Computed values

According to DFT (r2SCAN), the 11 non-hydroxyl O atoms (those within 4 Å of the defect) at interstitial H (charge -1; as a hydroxyl; nearest metals Ga at 2.4 Å, In at 2.5 Å, Zn at 2.5 Å, In at 2.8 Å and In at 2.8 Å) in amorphous InGaZnO4 generated with a cooling rate of 270 K/ps (remark: not checked against measurements; a learned potential made the glass; metals trap two of the electrons, and in HSE06 such forms are almost never as stable as charge +1; includes a lasting rearrangement of the glass; without the cell's charged background, about 0.2 eV higher per unit of positive charge) has a mean initial-state O 1s core-level shift (CLS) in binding energy vs. the same atoms without the defect of -0.22 eV.